Within HISS, tetragonal Ta-Fe-Pt compound TaFePt2 (100) (space group I4/mmm) (film 7.7 angstroms in thickness) is found to have a calculated band-gap energy of 0.00 eV.

monoclinic CaYCuTe3 (calcium yttrium copper telluride) (space group P21/m) was studied in r²SCAN+rVV10+SOC, where its calculated band-gap energy equals 0.56 eV.

tetragonal NbTi2CN2 (100) (space group I4mm) (film 6.1 angstroms in thickness) was studied in BLYP, where its calculated band-gap energy equals 0.00 eV.

brownmillerite-type dicalcium aluminate was studied in N12, where its calculated band-gap energy equals 3.92 eV.

monoclinic BiSbSSe2 (space group P2/m) was studied in HISS, where its calculated band-gap energy equals 0.66 eV.

Within r2SCAN, the (010) surface of Sc2CoSi2 (space group C2/m) (5.9 Å film) is found to have a calculated band-gap energy of 0.00 eV.

The (100) surface of SrRhGa3 (space group I4mm) (13.0 Å film) was studied in r²SCAN+SOC, where its calculated band-gap energy equals 0.00 eV.

A 2D form of orthorhombic WMoTe4 (tungsten molybdenum telluride) (space group Cmm2) (2 monolayers) was studied in rev-vdW-DF2, where its calculated band-gap energy equals 1.07 eV.

Within rMS-RPBEl, CaLaCuGa (space group F-43m) is found to have a calculated band-gap energy of 0.00 eV.

A 2D form of orthorhombic vanadyl difluoride (VOF2) (space group Imm2) (3 monolayers) was studied in LDA+U, where its calculated band-gap energy equals 1.99 eV.

monoclinic Au-Ag-In compound Au2Ag12In5 (010) (space group C2/m) (film 7.7 angstroms in thickness) was studied in HSE06, where its calculated band-gap energy equals 0.00 eV.

Ni3Ge2 (space group Pmma) was studied in r2SCAN, where its calculated band-gap energy equals 0.00 eV.

Within r²SCAN+D3(BJ)-ATM, the (110) surface of SrCuGe (space group I41md) (12.1 Å film) is found to have a calculated band-gap energy of 0.00 eV.

Within HSE06, the (110) surface of monoclinic In2GaAlSe6 (indium gallium aluminum selenide) (space group C2/c) (film 8.7 angstroms in thickness) is found to have a calculated band-gap energy of 2.29 eV.

Within r²SCAN+SOC, the (110) surface of Heusler ScCu2Ga (space group Fm-3m) (8.6 Å film) is found to have a calculated band-gap energy of 0.00 eV.

The (110) surface of cubic Rh2ZnGe (rhodium zinc germanide) (space group Fm-3m) (film 4.2 angstroms in thickness) was studied in HSE06, where its calculated band-gap energy equals 0.00 eV.